First-principles data

optB86b-vdW run on bilayer of GaSe-type Ga2SSe (Se-Ga-Ga-S from the bottom) on SnS2 in AbC AbbA stacking, stacking order: bottom → top, anions: uppercase, in-plane lattices: strained to match (remark: not checked against measurements; sensitive to the choice of valence shells) finished: interlayer spacing between the facing atomic planes = 3.073 Å